DFT results

Al_Si defect near the polar-face SiO₂/4H-SiC interface, 0.6 Å into the 4H-SiC from interface 1, the Si face, (0001), of 4H-SiC against SiO2, at a site bonded to 3 C + 1 O by r2SCAN (remark: one site in one model; the same calculation in HSE06 missed its lab check) -> transition level above valence band of 4H-SiC (0/-1) 0.12 eV